HSE06 gives the H interstitial adjacent to B on the C site (H_i–B_C) in 4H-SiC (4H polytype, charge -1, spin 1/2, on the quasi-cubic site of C, about Cs symmetry, nucleus: B with 1 H at 1.31 Å and 4 Si at 1.93 to 1.99 Å, part of the defect, 1.31 Å from the atom with the most spin) (remark: this charge is never the stable one) a ¹¹B nuclear quadrupole coupling eQV_zz/h of 1.13 MHz, an asymmetry of the EFG tensor of 0.53, a Voronoi spin population of the atom of 0.082 electrons, a s-projected spin magnetization within the atom's PAW sphere of 0.005 electrons and an atomic p spin population ρp (PAW sphere) of 0.017 electrons. r2SCAN on HSE06 geometries gives a substitutional Ga dopant adjacent to a substitutional B dopant (GaSi–BSi) in Si (charge -1, spin 1/2, about C3v symmetry, nucleus: B with 3 Si at 2.05 Å and 1 Ga at 2.32 Å, part of the defect and with the most spin) (remark: probably depends on the cell's size) a ¹¹B nuclear quadrupole coupling eQV_zz/h of 1.02 MHz and a Voronoi spin population of the atom of 0.191 electrons. HSE06 gives N on the O site adjacent to B on the Si site (NO–BSi) in quartz (SiO2) (P3_221) (charge +1, spin 1/2, about C1 symmetry, nucleus: B with 2 O at 1.32 to 1.33 Å and 1 N at 1.54 Å, part of the defect, 1.54 Å from the atom with the most spin) a ¹¹B nuclear quadrupole coupling eQV_zz/h of 3.50 MHz, an asymmetry of the EFG tensor of 0.44, a Voronoi spin population of the atom of -0.005 electrons, a s-projected spin magnetization within the atom's PAW sphere of -0.004 electrons and an atomic p spin population ρp (PAW sphere) of -0.010 electrons. r2SCAN on HSE06 geometries gives the H interstitial adjacent to a N vacancy (H_i–V_N) in h-BN (at the measured lattice, charge -1, spin 1/2, about Cs symmetry, nucleus: B with 1 H at 1.17 Å and 2 N at 1.43 Å, 2.64 Å from the atom with the most spin) a ¹¹B nuclear quadrupole coupling eQV_zz/h of 4.79 MHz and a Voronoi spin population of the atom of 0.024 electrons.